First-principles data

Within PBEsol, a freestanding 0.86-nm-diameter nanowire oriented along the [10-10] direction of Co [P63/mmc] (24 atoms per repeat, 300 K, current along the wire) (remark: not checked against measurements; a lower magnetic state may have been missed) is found to have a ballistic conductance G with a rigid -0.2 eV shift of the Fermi level of 6.12 G₀, a ballistic conductance G with a rigid -0.1 eV shift of the Fermi level of 6.71 G₀, a ballistic conductance G with a rigid +0.1 eV shift of the Fermi level of 7.79 G₀ and a ballistic conductance G with a rigid +0.2 eV shift of the Fermi level of 8.25 G₀.

the reaction Al(acac)(CH3)* → Al(CH3)* + acac* on Ru(10-15) (acac: acetylacetonate) was studied in RPBE//rev-vdW-DF2 (remark: the saddle is mainly another motion than the bond's breaking), where its reaction barrier measured from the adsorbed reactant equals 0.74 eV.